Ca2HfN4Ta [P2/m] by PBEsol -> mean atomic volume 12.2 Å3/atom
Al3CuRu2 [P4/mmm] by WC -> mean atomic volume 13.2 Å3/atom